Simulation summary

compound, symmetry, case, theory, result
CoMn3N4, C2/m, (100) face, r²SCAN, surface energy 2.20 J/m2
MnNi2Al3, Cmmm, -, r²SCAN, formation energy -0.50 eV/atom
CuTeSeI, P21/c, (001) face, r²SCAN+rVV10, surface energy 0.18 J/m2
CuGa2AsS2, I-4m2, -, r²SCAN+rVV10, net magnetic moment 0.00 μB/atom
Mg8Se2S13, R3, -, HSE06, theoretical least direct gap 3.35 eV; density 2.81 g/cm³; energy above competing phases 87 meV/atom
Ti2VMo2, I4/mmm, -, r²SCAN, density 7.22 g/cm³; cohesive energy 5.09 eV/atom; states at Fermi level 1.193 per eV per atom
CsNaBi, I4/mmm, (001) face, r²SCAN, surface energy 0.12 J/m2
In3AsTe3, Cm, (010) face, r²SCAN+rVV10, surface energy 0.49 J/m2